Calculated properties

LiMg2Ga (Fm-3m, cubic), dilute Mn dopant; r2SCAN (remark: it replaces Mg; with a chemical potential of 0.0 eV for the replaced atom); heat of solution ΔH_sol from the pure element: 0.15 eV
D019 Mn3Ge, dilute Sb dopant; r2SCAN (remark: it replaces Ge; with a chemical potential of -0.48 eV for the replaced atom); heat of solution ΔH_sol from the pure element: 0.20 eV
Ni2B (I4/mcm, tetragonal), dilute Cu dopant; r2SCAN (remark: it replaces Ni; with a chemical potential of -0.31 eV for the replaced atom); heat of solution ΔH_sol from the pure element: 0.22 eV
B20 CoSi, dilute Ni dopant; r2SCAN (remark: it replaces Co; with a chemical potential of -0.71 eV for the replaced atom); heat of solution ΔH_sol from the pure element: -0.81 eV
Mo2C (Pbcn, orthorhombic), dilute Co dopant; r2SCAN (remark: it replaces Mo; with a chemical potential of -0.08 eV for the replaced atom); heat of solution ΔH_sol from the pure element: 1.19 eV
WC-type MoN, dilute F-on-N substitution (F_N); r2SCAN (remark: with a chemical potential of -1.09 eV for the replaced atom); heat of solution ΔH_sol from the pure element: -0.55 eV
tetragonal Fe2B, dilute W dopant; r2SCAN (remark: it replaces Fe; with a chemical potential of -0.19 eV for the replaced atom); heat of solution ΔH_sol from the pure element: 0.77 eV
γ-TiAl (P4/mmm), dilute Ru solute; r2SCAN (remark: it replaces Al; with a chemical potential of -0.74 eV for the replaced atom); heat of solution ΔH_sol from the pure element: -0.97 eV
Bi8Se9 (R-3m, rhombohedral), dilute Si dopant; r2SCAN+rVV10 (remark: it replaces Bi; with a chemical potential of 0.0 eV for the replaced atom); heat of solution ΔH_sol from the pure element: 1.01 eV
Nb2B3 (Cmcm), dilute Sc solute on Nb's site; r2SCAN (remark: with a chemical potential of -1.39 eV for the replaced atom); heat of solution ΔH_sol from the pure element: -2.40 eV
Hf2Ag (I4/mmm), dilute Al solute; r2SCAN (remark: it replaces Ag; with a chemical potential of -0.32 eV for the replaced atom); heat of solution ΔH_sol from the pure element: -0.64 eV
D022 TiAl3 (I4/mmm, tetragonal), dilute W dopant; r2SCAN (remark: it replaces Ti; with a chemical potential of -1.72 eV for the replaced atom); heat of solution ΔH_sol from the pure element: -1.03 eV
C49 TiSi2 (Cmcm, orthorhombic), dilute Ga dopant; r2SCAN (remark: it replaces Si; with a chemical potential of -0.05 eV for the replaced atom); heat of solution ΔH_sol from the pure element: -0.08 eV
ErP (Fm-3m, cubic), dilute Cu dopant; r2SCAN (remark: it replaces P; with a chemical potential of -3.74 eV for the replaced atom); heat of solution ΔH_sol from the pure element: 0.00 eV
B2 FeCo (Pm-3m), dilute Ru solute; r2SCAN (remark: it replaces Co; with a chemical potential of -0.33 eV for the replaced atom); heat of solution ΔH_sol from the pure element: 0.37 eV
τ7-Fe2Al3Si3, dilute Bi dopant; r2SCAN (remark: it replaces Si; with a chemical potential of 0.0 eV for the replaced atom); heat of solution ΔH_sol from the pure element: 2.08 eV
α-Ti3SiC2, dilute Al dopant; r2SCAN (remark: it replaces Si; with a chemical potential of -0.65 eV for the replaced atom); heat of solution ΔH_sol from the pure element: -0.44 eV
Co2MnAl (Fm-3m), dilute Y solute; r2SCAN (remark: it replaces Mn; with a chemical potential of -0.3 eV for the replaced atom); heat of solution ΔH_sol from the pure element: 1.73 eV
L12 Ni3Ge, dilute P dopant; r2SCAN (remark: it replaces Ge; with a chemical potential of -0.98 eV for the replaced atom); heat of solution ΔH_sol from the pure element: -1.03 eV
Ta3S2 (Aem2, orthorhombic), dilute Se dopant; r2SCAN (remark: it replaces S; with a chemical potential of -2.18 eV for the replaced atom); heat of solution ΔH_sol from the pure element: -1.48 eV
L21 Co2FeSi, dilute Ga dopant; r2SCAN (remark: it replaces Si; with a chemical potential of -1.23 eV for the replaced atom); heat of solution ΔH_sol from the pure element: -0.86 eV
Hf3Ge2 (P4/mbm, tetragonal), dilute Ga dopant; r2SCAN (remark: it replaces Ge; with a chemical potential of -1.13 eV for the replaced atom); heat of solution ΔH_sol from the pure element: -0.60 eV
L10 CoPt (P4/mmm, tetragonal), dilute Ga dopant; r2SCAN (remark: it replaces Co; with a chemical potential of -0.1 eV for the replaced atom); heat of solution ΔH_sol from the pure element: -1.19 eV
β-Sn (I41/amd), dilute Se solute; r2SCAN (remark: it replaces Sn); heat of solution ΔH_sol from the pure element: -0.20 eV; relaxation volume ΔV_rel: -2.0 Å³ per solute atom; strongest solute–vacancy binding energy among neighboring sites: 0.23 eV
WGe2 (I4/mmm, tetragonal), dilute P dopant; r2SCAN (remark: it replaces Ge; with a chemical potential of 0.0 eV for the replaced atom); heat of solution ΔH_sol from the pure element: -0.18 eV
SrRuO3 (I4/mcm, tetragonal), dilute Ta dopant; r2SCAN (remark: it replaces Ru; with a chemical potential of -1.12 eV for the replaced atom); heat of solution ΔH_sol from the pure element: -8.32 eV
L10 NiPt, dilute Cu dopant; r2SCAN (remark: it replaces Ni; with a chemical potential of -0.16 eV for the replaced atom); heat of solution ΔH_sol from the pure element: -0.27 eV
rhombohedral MoB2, dilute Sb dopant; r2SCAN (remark: it replaces B; with a chemical potential of -0.3 eV for the replaced atom); heat of solution ΔH_sol from the pure element: 4.92 eV
Hf2PdSb3 (P-4m2, tetragonal), dilute As dopant; r2SCAN (remark: it replaces Pd; with a chemical potential of -1.09 eV for the replaced atom); heat of solution ΔH_sol from the pure element: -1.77 eV
Mo2Ga2C (P63/mmc), dilute Zr solute; r2SCAN (remark: it replaces Mo; with a chemical potential of -0.23 eV for the replaced atom); heat of solution ΔH_sol from the pure element: -1.10 eV
ThSi2-type YSi2, dilute W dopant; r2SCAN (remark: it replaces Si; with a chemical potential of 0.0 eV for the replaced atom); heat of solution ΔH_sol from the pure element: 1.22 eV